First-principles data

r2SCAN+rVV10 predicts that the reaction Si-H* + Hf(NEtMe)4 → Si-Hf(NEtMe)3* + HNEtMe (ligand exchange on a hydrogen-ended surface) on 2×1-reconstructed Si(100) with each dimer atom terminated by one H (lateral cell area of 1.18 nm²) (remark: not checked against measurements; a lower path may exist; crowded by its periodic images) has a barrier height referenced to the adsorbed state of 0.60 eV, a relative energy of the transition state (zero = separated reactants) of -0.21 eV and a backward barrier from the adsorbed products of 0.14 eV.
r2SCAN+rVV10 gives the reaction O-HfI3* + NH3 → O-HfI2(NH2)* + HI (co-reactant's ligand exchange; following O-H* + HfI4 → O-HfI3* + HI; the grafted Hf is bonded to one O and one OH of the surface) on hydroxylated (101) surface of α-cristobalite SiO₂, 4.9 OH nm⁻², all single silanols (lateral cell area of 1.63 nm²) (remark: this method missed its lab check on barriers; a lower path may exist) a barrier height referenced to the adsorbed state of 1.81 eV, a relative energy of the transition state (zero = separated reactants) of 0.59 eV, a backward barrier from the adsorbed products of 0.30 eV and a ΔE‡_overall, largest rise from any state to a subsequent one, desorption step included of 2.08 eV.
HSE06-D3(BJ)//r2SCAN+rVV10 with a ωB97M-V cluster correction gives the reaction H(g) + Cl* → HCl(g) (abstraction by a radical) at a surface Si atom on Cl-terminated Si(001)-(2×1) with one subsurface C atom directly below the reaction site (lateral cell area of 2.36 nm²) (remark: r2SCAN+rVV10 missed its lab check on barriers) a barrier height referenced to the adsorbed state of 0.56 eV, a relative energy of the transition state (zero = separated reactants) of 0.57 eV, a backward barrier from the adsorbed products of 1.03 eV and a ΔE‡_overall, largest rise from any state to a subsequent one, desorption step included of 0.57 eV.
rev-vdW-DF2//r2SCAN+rVV10 predicts that the reaction tBuCOOH → O2CtBu* + H* (by O-H scission; tBuCOOH = pivalic acid) on amorphous Al2O3 with 7.2 OH per nm² (1.11 nm² cell) (remark: r2SCAN+rVV10 missed its lab check on barriers; includes a surface proton's move; one patch of a glass that a learned potential made; the slab has a lower form) has a surface reaction barrier starting from the adsorbed state of 0.32 eV.
HSE06-D3(BJ)//r2SCAN+rVV10 with a ωB97M-V cluster correction gives the reaction SiH4(g) → SiH3* + H* (dissociative adsorption) at two bonded surface atoms (bare Ge and bare Ge) on otherwise hydrogen-covered silicon (110) surface (lateral cell area of 1.25 nm²) (remark: r2SCAN+rVV10 missed its lab check on barriers) a barrier height referenced to the adsorbed state of 0.86 eV, a relative energy of the transition state (zero = separated reactants) of 0.48 eV, a reverse barrier of 2.28 eV and an overall barrier height, largest energy difference between any state and a later, higher one of 0.86 eV.
r2SCAN+rVV10 gives the reaction Ru(tmm)(CO)3 → Ru(tmm)(CO)2* + CO* (Ru(tmm)(CO)3 = tricarbonyl(trimethylenemethane)ruthenium) at a full inhibitor layer of acetylacetone (enol) (bound by Hacac → C5H7O2* + ½ H2; 3.4 per nm²) on clean (100) surface of TiN (slab cell with a surface area of 1.78 nm²) (remark: not checked against measurements; from a constrained structure, not a true saddle; its electronic state is in doubt) a surface reaction barrier starting from the adsorbed state of 3.20 eV.
HSE06-D3(BJ)//r2SCAN+rVV10 gives the reaction C4H9S* + H2O → BuSH + OH* at a full inhibitor layer of butanethiol (bound by BuSH + OH* → C4H9S* + H2O; 3.0 per nm²) on hydroxylated m-ZrO₂(1̄11) slab carrying 4.5 bridging OH per nm² (slab cell with a surface area of 1.33 nm²) (remark: r2SCAN+rVV10 missed its lab check on layers' densities and losses) a surface reaction barrier starting from the adsorbed state of 0.78 eV, a ΔETS (vs. separated reactants) of -0.08 eV, a ΔE_rxn (separated reactants → adsorbed products) of -0.25 eV, an energy of the separated products relative to the separated reactants of 0.90 eV and a byproduct desorption energy, E_des of 1.15 eV.
r2SCAN+rVV10 predicts that the ligand transfer F* + Sn(acac)2 → acac* + SnF(acac), which hands acac to a top La atom (originally bonded to 9 F) on LaF₃ (0001) (A = 1.33 nm² per surface cell) (remark: this method missed its lab check on barriers; a higher saddle may lie on the way; a lower path may exist; the saddle covers only a later part of the step) has an E(TS) − E(adsorbed state) of 0.68 eV and an apparent activation barrier relative to the separated reactants of -0.84 eV.
rev-vdW-DF2//r2SCAN+rVV10 predicts that the reaction O-Ti(OiPr)3* + O3 → O-Ti(OiPr)2(OCMe2-OOOH)* (oxidant's insertion; following O-H* + Ti(OiPr)4 → O-Ti(OiPr)3* + iPrOH; the grafted Ti is bonded to one O and one OH of the surface) on anatase TiO₂(001) with a terminal hydroxyl coverage of 4.7 OH/nm² (lateral cell area of 1.28 nm²) (remark: not checked against measurements; one determinant describes ozone poorly) has a barrier height referenced to the adsorbed state of 0.09 eV, a relative energy of the transition state (zero = separated reactants) of -0.22 eV, a reverse barrier of 2.09 eV and an overall barrier height, largest energy difference between any state and a later, higher one of 0.09 eV.
HSE06-D3(BJ)//r2SCAN+rVV10 with a CCSD(T) cluster correction gives the etch step (*N)2(*NH)SiF + HF(g) → (*N)2SiF2···*NH2 (HF adding across the Si-N back bond (to *NH); biaxially strained by -2%) on β-Si₃N₄(0001) slab capped with 6.0 NH₂/nm² and 6.0 NH/nm² (1.44 nm² slab model) (remark: r2SCAN+rVV10 missed its lab check on barriers; a lower path may exist) an E_act (adsorbed reactants → TS) of 1.40 eV, a transition state energy ETS referenced to the free reactants of 0.98 eV and a reverse barrier of 0.66 eV.
RPBE//r2SCAN+rVV10 gives the etch step SF6(g) → F (on 2 Cu) + F (on 3 Cu) + SF4 (on 1 Cu), where the SF4 is held only through its F, with no bond from its S to the surface (SF6 breaking its S-F bond) on Cu(111) at zero adsorbate coverage (A = 0.88 nm² per surface cell) (remark: not checked against measurements; a structure isn't fully relaxed) an E(TS) − E(adsorbed state) of 0.57 eV, an apparent activation barrier relative to the separated reactants of 0.74 eV, a reverse barrier of 1.81 eV and a maximum energy climb along the reaction path, from any state to a later one of 0.74 eV.
rev-vdW-DF2//r2SCAN+rVV10 gives the reaction H2S → SH* + H* (dissociative adsorption) on (2×1)-O/Mo(110) with 1/2 ML of O at 3-fold sites (lateral cell area of 1.12 nm²) (remark: r2SCAN+rVV10 missed its lab check on barriers) a barrier height referenced to the adsorbed state of 0.21 eV, a relative energy of the transition state (zero = separated reactants) of -0.52 eV and a reverse barrier of 0.68 eV.
ωB97M-V//r2SCAN+rVV10 predicts that the etch step *Hf + *OH + HF(g) + NH3(g) → *Hf-F + H2O(g) + NH3(g) (HF turning OH into H2O, with NH3 as the proton's relay) on hydroxylated (1̄11) facet of monoclinic HfO₂ carrying 2.3 terminal OH per nm², 2.3 bridging OH per nm² and 2.3 H₂O per nm² (A = 1.31 nm² per surface cell) (remark: not checked against measurements; a higher saddle may lie on the way; the saddle covers only a later part of the step) has a barrier height measured from the initial state of the reaction path of 0.10 eV and an apparent activation barrier relative to the separated reactants of -1.91 eV.
r2SCAN+rVV10 predicts that the reaction Hf(NEtMe)4 → Hf(NEtMe)3* + NEtMe* (dissociative adsorption) on Ge(100)-p(2×2) with tilted dimers and no adsorbates (lateral cell area of 1.28 nm²) (remark: this method missed its lab check on barriers; a lower path may exist; crowded by its periodic images) has a barrier height referenced to the adsorbed state of 0.98 eV, a relative energy of the transition state (zero = separated reactants) of -1.80 eV, a reverse barrier of 0.34 eV and an overall barrier height, largest energy difference between any state and a later, higher one of 0.98 eV.